Relaxed structures from a DFT study of interstitial H in amorphous In-Sn-Zn oxide (In:Sn:Zn = 4:1:1)

They can include metastable forms and reference structures, such as a clean host or a free molecule. Learned potentials proposed many of the starting structures, and made any amorphous part.

A periodic cell (In40O90Sn10Zn10), relaxed in r2SCAN:
150
Lattice="12.5152 0 0 0 12.5152 0 0 0 12.5152" pbc="T T T"
In 3.304 3.264 0.045
Zn 9.33 1.621 0.057
O 10.312 3.211 0.084
O 6.749 7.431 0.204
Sn 6.81 9.497 0.184
Zn 4.826 6.529 0.38
Sn 9.522 11.283 0.567
O 5.154 2.695 0.792
In 12.193 2.875 0.844
O 1.693 7.518 0.787
O 4.9 9.597 0.803
In 6.138 0.607 0.92
O 7.634 2.068 0.875
In 10.595 8.516 0.922
Zn 9.556 4.781 1.013
In 3.28 10.931 0.988
O 3.597 5.196 1.149
O 7.444 11.338 1.131
O 10.511 0.409 1.168
In 1.503 5.457 1.313
O 1.754 3.288 1.52
O 7.575 4.93 1.508
O 1.267 11.307 1.621
O 4.349 0.02 1.738
O 9.394 6.966 1.679
Sn 7.402 6.822 2.194
In 6.483 3.34 2.299
O 7.107 8.886 2.328
O 9.831 10.152 2.335
O 5.299 6.846 2.421
O 10.766 4.648 2.644
O 11.862 8.134 2.597
O 2.968 9.647 2.766
O 12.197 2.151 2.861
In 1.43 8.207 2.852
In 4.974 8.965 2.925
In 10.867 0.545 3.187
O 6.356 1.423 3.239
In 4.072 5.296 3.32
O 1.893 6.19 3.3
In 7.78 10.688 3.267
In 1.78 2.435 3.47
In 10.534 6.55 3.519
O 8.885 12.43 3.579
O 3.702 3.194 3.746
In 1.617 11.262 3.667
In 4.619 0.334 3.78
O 5.606 10.938 3.848
O 6.037 4.373 4.023
O 2.513 0.55 4.059
O 8.113 6.499 4.105
In 11.172 9.753 4.122
O 12.061 11.678 4.157
In 11.303 3.598 4.435
In 7.994 1.518 4.458
O 0.849 9.454 4.527
O 10.241 8.133 4.842
O 0.927 3.687 4.912
O 4.734 8.332 4.896
O 10.74 1.495 5.101
O 8.889 3.318 5.095
O 11.631 5.684 5.111
Zn 1.188 5.701 5.191
O 7.692 9.871 5.188
O 3.884 5.407 5.434
In 7.492 4.921 5.478
O 4.774 1.118 5.749
In 4.529 3.366 5.716
In 8.38 7.982 5.655
O 3.228 11.056 5.846
In 5.307 10.125 5.896
O 2.174 7.423 6.107
O 10.425 10.565 6.25
In 11.87 12.238 6.28
O 8.143 0.768 6.384
In 1.946 9.513 6.389
O 0.911 1.062 6.455
Sn 4.356 7.051 6.479
In 2.892 0.53 6.643
O 6.43 6.554 6.583
O 6.432 3.462 6.66
Sn 9.746 2.116 6.831
O 11.199 3.534 6.804
O 9.011 6.132 6.852
In 8.415 11.074 6.863
Zn 6.187 0.658 6.998
In 0.819 3.103 6.998
O 2.994 2.748 7.084
In 11.118 5.695 7.245
O 6.338 11.293 7.182
O 0.802 5.252 7.355
O 0.492 10.754 7.38
O 4.743 8.779 7.47
Zn 11.378 9.437 7.617
O 10.653 0.561 7.717
O 11.995 7.619 7.72
O 8.13 8.768 7.706
Sn 1.466 7.03 8.047
O 3.432 6.36 8.219
O 8.771 2.884 8.343
Sn 7.625 6.824 8.263
O 2.062 8.915 8.464
Sn 6.777 3.27 8.671
O 2.853 0.42 8.82
O 6.049 1.33 8.776
O 4.921 3.913 9.029
O 8.469 11.568 8.995
In 3.167 2.773 9.206
O 0.996 2.947 9.18
O 7.609 5.046 9.233
In 1.659 10.877 9.276
O 10.605 10.051 9.39
O 11.123 5.059 9.507
O 6.02 7.12 9.545
In 4.916 8.94 9.555
In 10.464 12.28 9.645
O 3.814 10.656 9.71
In 8.551 9.525 9.811
O 8.787 7.42 9.929
In 4.356 5.681 9.977
O 1.12 6.674 10.041
O 0.077 12.084 10.146
In 7.356 0.43 10.16
Zn 0.136 1.587 10.246
O 10.718 1.793 10.241
In 9.649 3.582 10.279
In 0.583 4.671 10.365
Sn 3.994 12.495 10.505
O 7.562 2.614 10.597
Zn 10.457 6.516 10.684
O 6.602 9.698 10.686
O 2.736 4.425 10.807
Zn 11.682 9.437 10.823
O 3.757 1.899 10.996
O 1.112 9.676 11.035
In 7.404 6.196 11.147
O 3.815 7.559 11.139
Sn 1.856 7.913 11.388
O 5.786 12.426 11.435
O 9.026 12.458 11.459
O 5.646 5.117 11.636
O 9.189 5.264 11.592
O 11.466 7.743 11.717
O 2.608 11.845 11.784
Zn 6.442 3.325 11.96
O 0.602 1.505 12.132
O 8.846 9.508 12.208
In 0.474 11.952 12.331
O 0.156 4.789 12.406
O 11.325 10.554 12.453

A periodic cell (HIn40O90Sn10Zn10, charge -1), relaxed in r2SCAN:
151
Lattice="12.5152 0 0 0 12.5152 0 0 0 12.5152" pbc="T T T"
Zn 9.483 1.73 0.004
In 3.354 3.361 0.122
O 6.786 7.442 0.2
Sn 6.797 9.503 0.191
Zn 4.764 6.543 0.395
Sn 9.499 11.277 0.576
O 7.682 2.046 0.776
O 4.886 9.6 0.815
In 12.245 2.898 0.882
O 1.559 7.471 0.867
In 6.139 0.667 0.964
O 5.186 2.79 0.978
Zn 9.499 4.865 0.981
In 10.615 8.509 0.951
In 3.26 10.947 0.983
O 10.6 0.342 1.13
O 10.242 3.153 1.064
O 3.445 5.278 1.157
O 7.446 11.335 1.15
O 7.503 5.006 1.37
In 1.243 5.428 1.533
O 1.776 3.273 1.562
O 4.343 0.011 1.739
O 9.479 6.834 1.723
O 1.254 11.336 1.658
Sn 7.384 6.831 2.204
O 7.116 8.88 2.323
O 9.827 10.085 2.328
In 6.78 3.33 2.44
O 5.277 6.878 2.384
O 11.871 5.035 2.569
O 11.91 8.238 2.637
O 2.971 9.679 2.788
O 12.303 2.065 2.915
In 1.479 8.213 2.945
In 4.968 8.966 2.943
In 10.885 0.564 3.163
O 6.432 1.299 3.21
In 4.089 5.268 3.26
In 7.772 10.666 3.282
O 2.024 6.253 3.431
In 1.828 2.402 3.507
In 10.715 6.576 3.506
O 8.995 12.304 3.611
In 1.604 11.285 3.698
In 4.67 0.33 3.787
O 3.681 3.198 3.812
O 8.436 3.43 3.819
O 5.621 10.903 3.873
O 5.924 4.467 4.025
O 2.565 0.521 4.087
O 8.06 6.55 4.11
In 11.165 9.797 4.14
In 11.439 3.606 4.197
O 12.039 11.733 4.246
In 8.167 1.484 4.397
O 0.866 9.509 4.6
O 10.371 8.109 4.892
O 4.774 8.319 4.925
O 10.502 1.777 4.976
O 0.943 3.713 4.952
O 10.842 5.317 5.136
O 7.766 9.826 5.198
In 7.586 4.819 5.346
Zn 1.747 5.548 5.329
O 3.783 5.398 5.488
In 4.553 3.375 5.734
In 8.481 7.95 5.677
O 4.779 1.129 5.761
In 5.321 10.109 5.928
O 3.271 11.068 5.937
H 8.897 3.593 6.209
O 2.251 7.5 6.162
O 8.194 0.76 6.342
O 10.443 10.569 6.32
O 0.917 1.037 6.403
In 11.913 12.174 6.402
Sn 4.396 7.046 6.519
In 1.975 9.558 6.472
O 6.459 3.403 6.646
O 6.393 6.446 6.626
In 2.924 0.545 6.689
Sn 9.755 2.156 6.918
O 9.003 6.228 6.926
In 8.411 11.059 6.877
Zn 6.249 0.701 6.964
In 0.805 3.072 7.028
O 2.976 2.745 7.12
O 6.356 11.325 7.145
O 11.263 3.452 7.211
O 0.831 5.296 7.219
In 11.095 5.637 7.229
O 4.792 8.767 7.52
O 0.5 10.737 7.505
O 11.992 7.59 7.691
Zn 11.366 9.401 7.675
O 10.734 0.624 7.8
O 8.094 8.783 7.752
Sn 1.459 7.05 8.057
O 3.414 6.371 8.248
Sn 7.583 6.811 8.273
O 8.644 2.451 8.543
O 2.075 8.919 8.537
Sn 6.694 3.225 8.685
O 5.941 1.285 8.778
O 2.822 0.444 8.881
O 4.872 3.942 8.972
O 8.452 11.596 9.006
O 0.965 2.911 9.22
O 7.7 4.961 9.188
In 3.15 2.756 9.266
O 10.57 10.032 9.418
In 1.669 10.877 9.407
O 11.093 5.108 9.47
O 6.005 7.063 9.581
In 4.866 8.91 9.606
O 3.836 10.683 9.726
In 10.406 12.302 9.711
In 8.51 9.517 9.822
In 9.526 3.666 10.048
In 4.309 5.673 10.002
O 1.083 6.655 10.039
O 8.74 7.384 9.979
In 7.345 0.509 10.177
O 12.503 12.115 10.209
Zn 0.058 1.619 10.325
In 0.564 4.649 10.359
Sn 4.01 0.006 10.544
O 10.609 1.953 10.636
O 7.384 2.67 10.626
Zn 10.439 6.516 10.678
O 6.567 9.674 10.695
O 2.729 4.406 10.792
Zn 11.654 9.424 10.842
O 3.779 1.923 11.079
O 1.081 9.623 11.086
In 7.39 6.138 11.184
O 3.749 7.556 11.184
Sn 1.769 7.833 11.474
O 5.797 12.425 11.472
O 9.033 12.437 11.451
O 9.216 5.144 11.564
O 5.588 5.136 11.656
O 11.45 7.713 11.737
O 2.55 11.821 11.752
Zn 6.436 3.355 12.108
O 0.581 1.497 12.178
O 8.833 9.499 12.212
O 0.135 4.725 12.345
In 0.391 11.966 12.405
O 11.307 10.505 12.478

A periodic cell (HIn40O90Sn10Zn10, charge -1), relaxed in HSE06:
151
Lattice="12.5152 0 0 0 12.5152 0 0 0 12.5152" pbc="T T T"
Zn 9.468 1.722 0.015
In 3.357 3.367 0.118
O 6.81 7.437 0.219
Sn 6.813 9.489 0.212
Zn 4.794 6.517 0.416
Sn 9.492 11.28 0.575
O 7.659 2.047 0.772
O 1.573 7.456 0.835
O 4.911 9.596 0.834
O 5.182 2.783 0.948
In 12.253 2.9 0.896
In 6.139 0.659 0.962
O 10.258 3.178 0.995
Zn 9.453 4.861 0.966
In 10.576 8.508 0.965
In 3.286 10.931 1.007
O 10.504 0.357 1.184
O 3.457 5.266 1.174
O 7.447 11.326 1.155
O 7.486 5.01 1.406
In 1.268 5.42 1.525
O 1.789 3.253 1.554
O 1.263 11.284 1.636
O 4.369 12.5 1.75
O 9.479 6.823 1.77
Sn 7.386 6.827 2.233
O 7.124 8.873 2.336
O 9.834 10.09 2.33
In 6.737 3.324 2.434
O 5.281 6.884 2.399
O 11.921 5.022 2.58
O 11.923 8.244 2.611
O 2.987 9.662 2.789
O 12.303 2.063 2.921
In 1.485 8.222 2.903
In 4.982 8.961 2.965
In 10.862 0.579 3.188
O 6.406 1.293 3.208
In 4.078 5.284 3.276
In 7.782 10.657 3.289
O 2.027 6.273 3.42
In 1.833 2.391 3.497
In 10.784 6.574 3.491
In 1.57 11.293 3.665
O 8.981 12.298 3.654
In 4.672 0.295 3.797
O 3.65 3.225 3.833
O 8.368 3.416 3.814
O 5.63 10.885 3.896
O 2.563 0.5 4.042
O 5.891 4.465 4.006
O 8 6.557 4.147
In 11.166 9.801 4.124
In 11.487 3.615 4.222
O 12.021 11.738 4.25
In 8.14 1.484 4.385
O 0.872 9.522 4.57
O 10.383 8.108 4.849
O 10.49 1.821 4.952
O 0.97 3.691 4.967
O 4.776 8.327 4.95
O 10.894 5.338 5.127
O 7.823 9.82 5.192
In 7.532 4.811 5.326
Zn 1.757 5.55 5.332
O 3.789 5.412 5.5
In 4.522 3.374 5.739
In 8.52 7.949 5.676
O 4.75 1.123 5.755
In 5.301 10.107 5.954
O 3.274 11.064 5.983
H 8.9 3.626 6.171
O 2.256 7.506 6.172
O 8.201 0.791 6.331
O 10.45 10.57 6.329
O 0.927 1.026 6.424
In 1.961 9.554 6.448
In 11.92 12.167 6.416
Sn 4.401 7.052 6.536
O 6.423 3.415 6.641
In 2.926 0.536 6.717
O 6.378 6.427 6.651
Zn 6.25 0.717 6.948
Sn 9.757 2.177 6.892
O 9.027 6.263 6.943
In 8.423 11.08 6.852
In 0.815 3.067 7.042
O 2.976 2.737 7.147
O 6.379 11.339 7.095
O 11.278 3.457 7.175
O 0.84 5.296 7.227
In 11.104 5.637 7.225
O 4.805 8.764 7.543
O 0.503 10.729 7.492
O 12.002 7.581 7.689
Zn 11.365 9.397 7.691
O 10.716 0.631 7.773
O 8.079 8.782 7.75
Sn 1.463 7.05 8.053
O 3.416 6.375 8.251
Sn 7.582 6.818 8.263
O 8.663 2.536 8.499
O 2.061 8.92 8.509
Sn 6.706 3.24 8.671
O 5.989 1.304 8.759
O 2.839 0.42 8.889
O 4.884 3.923 9.011
O 8.451 11.606 8.992
O 0.971 2.919 9.239
O 7.676 4.982 9.181
In 3.153 2.762 9.282
O 10.557 10.035 9.43
In 1.666 10.852 9.385
O 11.1 5.097 9.481
O 6.007 7.075 9.58
In 4.886 8.919 9.621
In 10.403 12.307 9.698
In 8.499 9.526 9.796
O 3.822 10.666 9.763
In 4.326 5.675 9.993
O 1.092 6.662 10.039
O 8.726 7.399 9.969
In 9.528 3.665 10.051
In 7.343 0.509 10.173
O 12.513 12.101 10.185
Zn 0.045 1.614 10.335
In 0.577 4.662 10.36
O 10.59 1.93 10.589
O 7.411 2.665 10.605
Sn 3.982 12.508 10.566
Zn 10.416 6.516 10.668
O 6.585 9.671 10.718
O 2.749 4.417 10.793
Zn 11.633 9.426 10.873
O 3.715 1.902 11.086
O 1.076 9.604 11.064
In 7.38 6.167 11.163
O 3.759 7.564 11.165
O 9.027 12.422 11.442
O 9.181 5.146 11.546
Sn 1.8 7.839 11.455
O 5.781 12.46 11.453
O 5.604 5.146 11.65
O 11.388 7.722 11.756
O 2.564 11.799 11.79
Zn 6.454 3.352 12.09
O 0.51 1.457 12.2
O 8.838 9.499 12.243
O 0.186 4.7 12.345
In 0.424 11.932 12.381
O 11.304 10.541 12.485

A periodic cell (In40O90Sn10Zn10), relaxed in r2SCAN:
150
Lattice="12.5152 0 0 0 12.5152 0 0 0 12.5152" pbc="T T T"
In 3.362 3.362 0.096
O 6.765 7.448 0.164
Sn 6.765 9.518 0.165
Zn 4.746 6.535 0.35
Sn 9.475 11.274 0.573
O 7.678 2.068 0.722
O 4.856 9.624 0.785
In 6.125 0.691 0.94
O 5.212 2.801 0.919
In 12.221 2.901 0.882
Zn 9.516 4.888 0.941
O 1.535 7.462 0.855
In 10.595 8.511 0.932
O 10.214 3.151 1.039
In 3.231 10.967 0.978
O 10.583 0.341 1.114
O 3.42 5.274 1.114
O 7.423 11.355 1.129
O 7.529 5.011 1.374
O 1.759 3.26 1.531
In 1.22 5.423 1.503
O 4.324 0.039 1.714
O 9.466 6.846 1.704
O 1.234 11.386 1.665
Sn 7.36 6.851 2.162
O 5.248 6.893 2.333
O 7.087 8.901 2.281
O 9.806 10.095 2.324
In 6.788 3.354 2.421
O 11.851 5.027 2.547
O 11.897 8.249 2.618
O 2.946 9.69 2.762
O 12.266 2.065 2.924
In 1.466 8.214 2.928
In 4.943 8.972 2.907
In 10.856 0.552 3.151
O 6.428 1.339 3.181
In 4.048 5.278 3.211
In 7.75 10.676 3.258
O 2 6.248 3.404
In 1.815 2.395 3.474
In 10.707 6.578 3.474
O 8.952 12.334 3.599
In 1.6 11.285 3.702
In 4.657 0.358 3.755
O 3.676 3.181 3.771
O 5.602 10.921 3.85
O 5.882 4.517 3.937
O 8.383 3.483 4.024
O 2.556 0.527 4.097
O 8.014 6.621 4.076
In 11.167 9.785 4.117
In 11.432 3.617 4.204
O 12.017 11.732 4.242
In 8.114 1.49 4.425
O 0.865 9.511 4.601
O 0.941 3.71 4.921
O 10.396 8.095 4.893
O 4.719 8.325 4.889
O 10.423 1.801 4.957
O 10.792 5.324 5.109
O 7.762 9.831 5.168
In 7.45 4.954 5.311
Zn 1.728 5.544 5.302
O 3.763 5.393 5.452
O 4.796 1.137 5.735
In 4.537 3.377 5.692
In 8.503 7.966 5.652
In 5.3 10.106 5.888
O 3.254 11.072 5.92
O 2.208 7.477 6.149
O 10.441 10.542 6.321
O 8.236 0.757 6.381
O 0.896 1.019 6.401
In 11.966 12.084 6.404
Sn 4.341 7.05 6.49
In 2.002 9.534 6.477
O 6.488 3.452 6.556
O 6.329 6.468 6.608
In 2.921 0.549 6.658
Zn 6.238 0.662 6.934
Sn 9.869 1.982 6.921
O 8.917 6.151 6.865
In 8.405 11.006 6.875
In 0.806 3.07 6.99
O 11.228 3.425 7.038
O 2.968 2.741 7.073
O 6.355 11.3 7.119
O 0.792 5.274 7.192
In 11.057 5.623 7.197
O 4.727 8.784 7.482
O 0.508 10.673 7.523
O 11.955 7.555 7.693
O 8.111 8.767 7.712
Zn 11.341 9.359 7.672
O 10.813 0.531 7.851
Sn 1.427 7.019 8.05
O 8.714 2.873 8.205
O 3.387 6.342 8.218
Sn 7.542 6.818 8.244
O 2.075 8.873 8.549
Sn 6.705 3.259 8.598
O 6.039 1.312 8.713
O 2.857 0.478 8.851
O 4.865 3.916 8.914
O 8.454 11.579 8.991
In 3.134 2.745 9.232
O 0.932 2.898 9.175
O 7.603 5.01 9.21
O 11.082 5.09 9.413
O 10.558 9.995 9.421
In 1.646 10.828 9.423
O 5.97 7.098 9.549
In 4.827 8.914 9.577
O 3.798 10.684 9.722
In 8.496 9.496 9.829
In 10.408 12.216 9.753
O 8.727 7.377 9.938
In 9.513 3.679 10.004
In 4.318 5.652 9.959
O 1.052 6.635 10.031
In 7.32 0.456 10.166
O 12.506 12.088 10.207
Zn 0.014 1.604 10.275
In 0.558 4.625 10.341
Sn 3.962 0.006 10.548
O 10.546 1.917 10.528
O 7.494 2.64 10.507
Zn 10.435 6.506 10.633
O 2.724 4.392 10.747
O 6.543 9.694 10.665
Zn 11.656 9.393 10.844
O 3.773 1.928 11.058
O 1.076 9.591 11.099
In 7.379 6.146 11.158
O 3.746 7.525 11.169
O 5.766 12.437 11.448
O 9.013 12.42 11.444
O 9.21 5.145 11.527
Sn 1.771 7.801 11.461
O 5.596 5.103 11.618
O 11.417 7.691 11.726
O 2.506 11.826 11.747
Zn 6.485 3.322 12.022
O 0.504 1.509 12.136
O 8.805 9.501 12.198
O 0.106 4.716 12.32
In 0.355 11.982 12.412
Zn 9.481 1.729 12.473
O 11.282 10.503 12.461

A periodic cell (HIn40O90Sn10Zn10, charge +1), relaxed in r2SCAN:
151
Lattice="12.5152 0 0 0 12.5152 0 0 0 12.5152" pbc="T T T"
In 3.327 3.313 0.041
O 10.236 3.21 0.06
Zn 9.244 1.639 0.207
O 6.738 7.429 0.218
Sn 6.799 9.5 0.208
Zn 4.814 6.536 0.379
Sn 9.512 11.3 0.594
O 5.126 2.694 0.83
O 1.698 7.525 0.781
O 4.888 9.628 0.819
O 7.56 2.076 0.945
In 10.535 8.495 0.937
In 6.08 0.6 0.972
In 12.063 3.043 1.017
Zn 9.486 4.806 1
In 3.251 10.954 0.971
O 3.585 5.207 1.17
O 7.431 11.347 1.16
O 10.374 0.439 1.293
In 1.499 5.472 1.308
O 1.713 3.263 1.477
O 7.523 4.912 1.54
O 1.248 11.437 1.593
O 9.367 6.924 1.69
O 4.284 0.035 1.804
Sn 7.368 6.812 2.216
O 7.097 8.882 2.343
O 9.846 10.145 2.333
In 6.42 3.328 2.365
O 5.275 6.856 2.442
O 10.835 4.595 2.573
O 11.843 8.118 2.583
O 2.93 9.684 2.737
In 1.414 8.215 2.831
O 12.175 2.127 2.932
In 4.943 8.985 2.934
In 10.822 0.531 3.277
O 6.332 1.403 3.3
In 4.051 5.32 3.344
O 1.878 6.201 3.301
In 7.763 10.682 3.293
In 1.806 2.444 3.428
In 10.528 6.525 3.5
In 1.585 11.287 3.628
O 3.726 3.198 3.72
O 8.863 12.391 3.735
In 4.587 0.307 3.842
O 5.592 10.928 3.865
O 6.043 4.365 4.097
O 8.132 6.467 4.108
In 11.177 9.737 4.133
O 2.447 0.573 4.205
O 12.057 11.668 4.197
In 11.29 3.579 4.462
O 0.851 9.458 4.501
In 7.928 1.491 4.566
O 10.236 8.123 4.835
O 0.935 3.692 4.867
O 4.686 8.345 4.903
O 8.946 3.273 5.102
O 11.588 5.66 5.09
O 10.819 1.429 5.22
Zn 1.158 5.747 5.171
O 7.662 9.844 5.209
O 3.878 5.402 5.448
In 7.542 4.901 5.512
In 4.59 3.372 5.701
In 8.377 7.963 5.655
O 4.805 1.116 5.779
In 5.317 10.115 5.918
O 3.254 11.072 5.888
O 2.173 7.439 6.112
O 10.412 10.581 6.301
In 11.868 12.221 6.314
In 1.966 9.514 6.362
O 8.196 0.76 6.491
Sn 4.353 7.05 6.487
In 2.886 0.55 6.65
O 6.436 6.555 6.579
O 6.501 3.416 6.683
O 11.228 3.542 6.822
O 0.857 1.06 6.91
Sn 9.793 2.103 6.897
In 0.91 3.213 6.93
O 9.009 6.121 6.86
In 8.401 11.032 6.9
O 3.032 2.761 7.034
Zn 6.189 0.651 7.06
O 6.34 11.289 7.212
O 0.796 5.31 7.263
In 11.109 5.695 7.259
O 0.505 10.717 7.358
O 4.768 8.767 7.488
Zn 11.374 9.435 7.645
O 11.983 7.616 7.742
O 8.143 8.771 7.716
O 10.811 0.625 7.879
Sn 1.462 7.037 8.057
O 3.42 6.347 8.219
Sn 7.614 6.829 8.268
O 8.822 2.848 8.429
O 2.095 8.903 8.47
Sn 6.806 3.266 8.712
O 2.925 0.465 8.82
O 6.052 1.334 8.829
O 4.933 3.915 9.012
O 8.477 11.573 9.045
Zn 0.054 1.334 9.072
O 1.041 2.996 9.107
In 3.189 2.77 9.191
O 7.6 5.053 9.228
In 1.69 10.827 9.27
O 10.607 10.047 9.423
O 11.136 5.037 9.532
O 6.016 7.124 9.557
In 4.915 8.946 9.573
In 8.549 9.511 9.829
O 3.81 10.664 9.765
In 10.441 12.235 9.787
O 8.784 7.415 9.933
In 4.357 5.677 9.972
O 1.097 6.644 10.045
O 0.149 12.102 10.036
In 7.348 0.435 10.21
O 10.953 1.79 10.259
In 9.713 3.529 10.351
In 0.574 4.605 10.405
Sn 4.004 0.013 10.509
O 7.578 2.622 10.648
Zn 10.46 6.51 10.685
O 6.604 9.701 10.709
O 2.725 4.442 10.819
Zn 11.693 9.438 10.856
O 3.753 1.928 11.011
In 7.39 6.193 11.146
O 3.816 7.554 11.143
O 1.127 9.673 11.055
H 11.962 1.674 11.43
Sn 1.854 7.893 11.375
O 9.026 0.01 11.502
O 5.771 12.428 11.481
O 5.63 5.11 11.648
O 9.178 5.278 11.592
O 11.432 7.761 11.743
O 2.591 11.934 11.794
Zn 6.455 3.334 12.02
O 0.18 1.58 12.137
O 8.848 9.521 12.237
In 0.489 12.031 12.249
O 0.109 4.832 12.434
O 11.308 10.713 12.351

A periodic cell (HIn40O90Sn10Zn10, charge +1), relaxed in HSE06:
151
Lattice="12.5152 0 0 0 12.5152 0 0 0 12.5152" pbc="T T T"
In 3.329 3.312 0.041
O 10.247 3.215 0.079
Zn 9.248 1.64 0.208
O 6.758 7.426 0.232
Sn 6.809 9.488 0.222
Zn 4.84 6.515 0.392
Sn 9.508 11.299 0.589
O 5.131 2.702 0.814
O 1.692 7.507 0.753
O 4.907 9.63 0.835
In 6.093 0.597 0.935
O 7.549 2.072 0.937
In 12.075 3.038 1.019
Zn 9.469 4.797 1.011
In 10.496 8.479 0.957
In 3.277 10.955 0.994
O 3.596 5.2 1.185
O 7.431 11.338 1.158
O 10.325 0.431 1.323
In 1.523 5.464 1.304
O 1.725 3.253 1.482
O 7.511 4.91 1.567
O 1.265 11.412 1.582
O 9.356 6.913 1.719
O 4.334 0.023 1.8
Sn 7.365 6.807 2.235
O 9.856 10.139 2.317
In 6.409 3.316 2.362
O 7.1 8.877 2.35
O 5.282 6.861 2.454
O 10.819 4.597 2.604
O 11.843 8.117 2.575
O 2.936 9.666 2.729
In 1.412 8.218 2.8
O 12.172 2.127 2.929
In 4.952 8.986 2.948
In 10.82 0.531 3.284
O 6.349 1.421 3.325
O 1.874 6.214 3.283
In 7.762 10.679 3.295
In 1.807 2.442 3.433
In 4.06 5.325 3.353
In 10.537 6.524 3.507
In 1.571 11.292 3.61
O 3.705 3.224 3.742
O 8.864 12.379 3.743
In 4.613 0.307 3.835
O 5.595 10.924 3.88
O 2.471 0.557 4.14
O 6.038 4.363 4.083
O 8.115 6.478 4.125
In 11.186 9.734 4.109
O 12.046 11.665 4.199
In 11.295 3.58 4.465
O 0.857 9.468 4.472
In 7.959 1.49 4.563
O 10.241 8.134 4.815
O 0.928 3.684 4.865
O 4.69 8.361 4.917
O 8.928 3.276 5.121
O 11.587 5.661 5.092
O 10.803 1.44 5.215
Zn 1.153 5.746 5.161
O 7.696 9.84 5.2
O 3.902 5.426 5.446
In 7.521 4.909 5.507
In 4.577 3.384 5.704
In 8.398 7.968 5.658
O 4.79 1.119 5.771
In 5.294 10.123 5.93
O 3.244 11.069 5.914
O 2.173 7.446 6.112
In 1.947 9.515 6.346
O 10.411 10.6 6.323
In 11.868 12.227 6.324
O 8.215 0.773 6.487
Sn 4.358 7.064 6.493
O 6.433 6.561 6.586
In 2.898 0.552 6.654
O 6.473 3.456 6.691
O 0.881 1.06 6.837
O 11.235 3.545 6.813
Sn 9.796 2.117 6.897
In 0.917 3.207 6.927
O 9.011 6.139 6.864
In 8.403 11.039 6.885
Zn 6.197 0.663 7.044
O 3.034 2.775 7.041
In 11.113 5.693 7.25
O 6.355 11.3 7.169
O 0.797 5.305 7.261
O 0.501 10.714 7.352
O 4.775 8.77 7.5
O 11.986 7.603 7.736
O 8.142 8.768 7.715
Zn 11.369 9.433 7.657
O 10.838 0.658 7.889
Sn 1.463 7.03 8.043
O 3.424 6.351 8.212
Sn 7.606 6.837 8.259
O 8.835 2.888 8.414
O 2.077 8.895 8.441
Sn 6.817 3.282 8.704
O 2.981 0.497 8.806
O 6.109 1.357 8.805
O 8.476 11.575 9.04
Zn 0.027 1.358 9.119
O 1.042 2.997 9.107
O 4.939 3.889 9.063
In 3.192 2.759 9.196
O 7.576 5.071 9.214
In 1.669 10.788 9.263
O 10.595 10.046 9.439
O 11.144 5.02 9.556
O 6.013 7.134 9.55
In 4.916 8.954 9.58
In 8.535 9.514 9.817
O 3.787 10.664 9.751
In 10.439 12.222 9.786
O 8.766 7.422 9.928
In 4.364 5.675 9.959
O 1.105 6.644 10.035
O 0.17 12.098 10.027
In 7.358 0.45 10.198
O 10.922 1.765 10.289
In 9.714 3.523 10.357
In 0.588 4.614 10.405
Sn 3.975 0.004 10.515
O 7.595 2.63 10.638
Zn 10.434 6.496 10.691
O 6.605 9.687 10.726
O 2.734 4.448 10.824
Zn 11.668 9.429 10.89
O 3.672 1.902 11.031
O 1.11 9.635 11.031
In 7.384 6.212 11.132
O 3.814 7.563 11.118
Sn 1.869 7.881 11.359
O 5.759 12.46 11.441
O 9.013 0 11.501
H 11.93 1.635 11.473
O 5.64 5.128 11.639
O 9.145 5.259 11.587
O 11.373 7.759 11.768
O 2.601 11.887 11.808
Zn 6.474 3.35 12.016
O 0.143 1.539 12.168
In 0.508 12.01 12.242
O 8.845 9.525 12.251
O 11.301 10.759 12.33
O 0.148 4.806 12.437
